Simulation summary

Calculations on the 99Ru Mössbauer spectrum of WRuIr2 in Cmcm with r²SCAN yield a Ru isomer shift δ (vs. Ru metal) of -0.11 mm/s, a quadrupole coupling eQV_zz at the Ru site of -0.33 mm/s, a principal EFG component V_zz at the Ru site of -4.26 ×10²¹ V/m² and an EFG asymmetry (Ru) of 0.21. With r²SCAN, we obtain for recoil-free γ-ray resonance absorption by ruthenium-99 in monoclinic gadolinium ruthenium oxide GdRuO₄ in C2/c a Ru isomer shift δ (vs. Ru metal) of 0.01 mm/s, a quadrupole coupling eQV_zz at the Ru site of 0.30 mm/s, a principal EFG component V_zz at the Ru site of 3.84 ×10²¹ V/m² and an EFG asymmetry (Ru) of 0.71. With r²SCAN, we obtain for the 99Ru Mössbauer spectrum of TiRuIrIn in F-43m a Ru isomer shift δ (vs. Ru metal) of -0.52 mm/s and a quadrupole coupling eQV_zz at the Ru site of 0.00 mm/s. Calculations on recoil-free γ-ray resonance absorption by ruthenium-99 in rhombohedral titanium ruthenium selenide Ti₃RuSe₆ in R3̄ with r²SCAN yield a Ru isomer shift δ (vs. Ru metal) of -0.74 mm/s, a quadrupole coupling eQV_zz at the Ru site of 0.12 mm/s, a principal EFG component V_zz at the Ru site of 1.51 ×10²¹ V/m² and an EFG asymmetry (Ru) of 0.00. Calculations on recoil-free γ-ray resonance absorption by ruthenium-99 in tetragonal strontium copper ruthenium oxide Sr₂CuRuO₆ in I4/m with r²SCAN yield a Ru isomer shift δ (vs. Ru metal) of 0.25 mm/s, a quadrupole coupling eQV_zz at the Ru site of -0.38 mm/s, a principal EFG component V_zz at the Ru site of -4.89 ×10²¹ V/m² and an EFG asymmetry (Ru) of 0.00. With r2SCAN+rVV10, we obtain for recoil-free γ-ray resonance absorption by ruthenium-99 in monoclinic lanthanum ruthenium chloride La₄RuCl₅ in C2/m a Ru isomer shift δ (vs. Ru metal) of 0.46 mm/s, a quadrupole coupling eQV_zz at the Ru site of 2.47 mm/s, a principal EFG component V_zz at the Ru site of 31.8 ×10²¹ V/m² and an EFG asymmetry (Ru) of 0.72. Calculations on recoil-free γ-ray resonance absorption by ruthenium-99 in cubic W-Ru compound WRu₃ in Pm3̄m with r²SCAN yield a Ru isomer shift δ (vs. Ru metal) of 0.04 mm/s, a quadrupole coupling eQV_zz at the Ru site of 0.06 mm/s, a principal EFG component V_zz at the Ru site of 0.74 ×10²¹ V/m² and an EFG asymmetry (Ru) of 0.00. Calculations on recoil-free γ-ray resonance absorption by ruthenium-99 in orthorhombic rubidium ruthenium oxide Rb₃RuO₃ in Cmcm with r²SCAN yield a Ru isomer shift δ (vs. Ru metal) of 0.22 mm/s, a quadrupole coupling eQV_zz at the Ru site of -1.55 mm/s, a principal EFG component V_zz at the Ru site of -20.0 ×10²¹ V/m² and an EFG asymmetry (Ru) of 0.45. With r²SCAN, we obtain for recoil-free γ-ray resonance absorption by ruthenium-99 in monoclinic indium ruthenium oxide InRuO₄ in P2/c a Ru isomer shift δ (vs. Ru metal) of 0.03 mm/s, a quadrupole coupling eQV_zz at the Ru site of 0.13 mm/s, a principal EFG component V_zz at the Ru site of 1.69 ×10²¹ V/m² and an EFG asymmetry (Ru) of 0.10. Calculations on recoil-free γ-ray resonance absorption by ruthenium-99 in rhombohedral Ru-Rh-Pt-Ga compound RuRh₂PtGa₄ in R3̄m with r²SCAN yield a Ru isomer shift δ (vs. Ru metal) of -0.68 mm/s, a quadrupole coupling eQV_zz at the Ru site of -0.14 mm/s, a principal EFG component V_zz at the Ru site of -1.84 ×10²¹ V/m² and an EFG asymmetry (Ru) of 0.00. Calculations on recoil-free γ-ray resonance absorption by ruthenium-99 in tetragonal Ni-Ru-Ir compound NiRu₄Ir₄ in I4/mmm with r²SCAN yield a Ru isomer shift δ (vs. Ru metal) of -0.04 mm/s, a quadrupole coupling eQV_zz at the Ru site of 0.21 mm/s, a principal EFG component V_zz at the Ru site of 2.77 ×10²¹ V/m² and an EFG asymmetry (Ru) of 0.22. Calculations on recoil-free γ-ray resonance absorption by ruthenium-99 in cubic cobalt ruthenium gallium silicide CoRuGaSi in F4̄3m with r²SCAN yield a Ru isomer shift δ (vs. Ru metal) of -0.40 mm/s, a quadrupole coupling eQV_zz at the Ru site of 0.02 mm/s, a principal EFG component V_zz at the Ru site of 0.197 ×10²¹ V/m² and an EFG asymmetry (Ru) of 0.00.